First-principles data

Within r²SCAN, CsRbAlF6 [P3m1] is found to have an ε1 at 633 nm of 1.8 and an absorptive part ε2 of the complex permittivity for 633 nm light of 0.05.